Computed values

(0001̄)-oriented 4H-SiC in which every outermost carbon atom carries one hydrogen atom, etch step (*Si)3CH + HF(g) → (*Si)3CF + H2(g) (HF replacing H), A_cell = 0.98 nm² by r2SCAN+rVV10 (remark: on the hexagonally stacked one of this polytype's two terraces) => highest occupied energy level of the slab relative to vacuum after the reaction step and removal of any gaseous product -4.50 eV, lowest unoccupied orbital energy ε_LUMO of the slab relative to E_vac (post-step, any volatile product removed) -1.63 eV, change in supercell dipole along the outward surface normal, from the pre-reaction surface to the post-reaction surface free of gaseous products -0.23 e Å
β-Si₃N₄(0001) with NH₂ at 6.0 × 10¹⁴ cm⁻² and NH at 6.0 × 10¹⁴ cm⁻², reaction N-H* + N-Zr(NMe2)3* → (N)2Zr(NMe2)2* + HNMe2 (later ligand exchange; following N-H* + Zr(NMe2)4 → N-Zr(NMe2)3* + HNMe2; the grafted Zr is bonded to one NH and one NH2 of the surface), A_cell = 1.50 nm² by r2SCAN+rVV10 => E_HOMO − E_vac of the slab before the reaction step -4.29 eV, lowest unoccupied eigenvalue of the slab prior to the step (E_vac = 0) -1.00 eV, change in outward dipole moment per cell from the initial surface to the transition state 0.18 e Å
(101) face of α-cristobalite (SiO₂) bearing 4.9 single silanols (≡Si–OH) per square nanometre, reaction Y-O-H* + ZnEt2 → Y-O-ZnEt* + C2H6 (next cycle's ligand exchange; following O-H* + YCp3 → O-Y(C5H5)2* + CpH and then O-Y(C5H5)2* + H2O → O-Y(C5H5)(OH)* + CpH and then O-Y(C5H5)(OH)* + H2O → O-Y(OH)2* + CpH; the grafted Y is bonded to three O and one OH of the surface), A_cell = 1.63 nm² by r2SCAN+rVV10 (remark: a surface group had already gained or lost an atom, unlike in the equation; the reference surface relaxed to a lower form; the starting fragment isn't quite the equation's) => E_HOMO − E_vac of the slab before the reaction step -6.72 eV, lowest unoccupied eigenvalue of the slab prior to the step (E_vac = 0) -1.20 eV, change in outward dipole moment per cell from the initial surface to the transition state -0.04 e Å
hydroxylated α-Al₂O₃(0001) slab carrying 15.3 bridging OH groups per square nanometre, reaction O-H* + SiH3Cl → O-SiH3* + HCl (first ligand exchange), A_cell = 1.37 nm² by r2SCAN+rVV10 => E_HOMO − E_vac of the slab before the reaction step -5.57 eV, lowest unoccupied eigenvalue of the slab prior to the step (E_vac = 0) -0.60 eV, highest occupied level of the slab relative to the vacuum level after the reaction and removal of any gaseous product -5.80 eV, lowest unoccupied orbital energy of the slab on the vacuum scale after the step, once any gaseous product has left -0.70 eV
amorphous Si₂N₂O with NH₂, OH and NH surface densities of 1.7, 3.4 and 3.4 nm⁻², respectively, etch step (*NH)(*O)Si(OH)2 + H2O(g) + H2O(g) → (*O)Si(OH)3 + *NH2 + H2O(g) (H2O breaking the Si-N back bond, with a second H2O as the proton's relay; once the site has reacted with 1 H2O), reacting Si initially has nearest neighbors O at 1.62, 1.63 and 1.66 Å and N at 1.71 Å and loses its bond to the one at 1.71 Å, 1.18 nm² cell by r2SCAN+rVV10 (remark: its edge-sharing tetrahedra may be unusually reactive; one patch of a glass that a learned potential made; one site of one small amorphous model; the surface is metastable, as it has a lower form) => highest occupied energy level of the slab relative to vacuum after the reaction step and removal of any gaseous product -5.46 eV, lowest unoccupied orbital energy ε_LUMO of the slab relative to E_vac (post-step, any volatile product removed) -1.10 eV, change in supercell dipole along the outward surface normal, from the pre-reaction surface to the post-reaction surface free of gaseous products -0.12 e Å
hydroxylated wurtzite ZnO (0001) bearing 5.6 bridging OH/nm², reaction O-H* + BCl3 → O-BCl2* + HCl (first ligand exchange), A_cell = 1.08 nm² by r2SCAN+rVV10 (remark: the polar slab has an unscreened field) => E_HOMO − E_vac of the slab before the reaction step -4.21 eV, lowest unoccupied eigenvalue of the slab prior to the step (E_vac = 0) -2.68 eV
F/H-terminated GaN(101̄0) (one F per surface Ga, one H per surface N), etch step *GaF + *N + HF(g) + HF(g) → *GaF-F + *N-H + HF(g) (HF splitting its H-F bond over GaF and N, with a second HF as the proton's relay), A_cell = 0.99 nm² by r2SCAN+rVV10 => E_HOMO − E_vac of the slab before reaction -8.09 eV, vacuum-referenced lowest unoccupied eigenvalue of the slab prior to the step -5.20 eV, highest occupied energy level of the slab relative to vacuum after the reaction step and removal of any gaseous product -8.24 eV, lowest unoccupied orbital energy ε_LUMO of the slab relative to E_vac (post-step, any volatile product removed) -5.34 eV
H-covered Ge(111) with one adatom bound to each topmost Ge, etch step (*Ge)GeCl3 → *GeCl + GeCl2(g) (GeCl2 leaving; once the site has reacted with 2 HCl), A_cell = 1.25 nm² by r2SCAN+rVV10 (remark: its k-points omit Γ, so the gap may be too wide; may include the relief of strain in an etched pit) => highest occupied energy level of the slab relative to vacuum after the reaction step and removal of any gaseous product -4.96 eV, lowest unoccupied orbital energy ε_LUMO of the slab relative to E_vac (post-step, any volatile product removed) -3.44 eV
bare bixbyite Y2O3(111), etch step *OH + *OH → *O + H2O(g) (H2O forming from OH and a neighbouring OH; once the site has reacted with 2 HBr), 1.94 nm² cell by r2SCAN+rVV10 => highest occupied energy level of the slab relative to vacuum after the reaction step and removal of any gaseous product -6.20 eV, lowest unoccupied orbital energy ε_LUMO of the slab relative to E_vac (post-step, any volatile product removed) -2.87 eV, change in supercell dipole along the outward surface normal, from the pre-reaction surface to the post-reaction surface free of gaseous products -0.31 e Å
Si(100)-(2×1), with one H on each dimer atom, reaction Si-H* + PCl3 → Si-PCl2* + HCl (ligand exchange on a hydrogen-ended surface), 1.18 nm² cell by r2SCAN+rVV10 (remark: its k-points omit Γ, so the gap may be too wide) => E_HOMO − E_vac of the slab before the reaction step -5.25 eV, lowest unoccupied eigenvalue of the slab prior to the step (E_vac = 0) -3.56 eV, highest occupied level of the slab relative to the vacuum level after the reaction and removal of any gaseous product -5.54 eV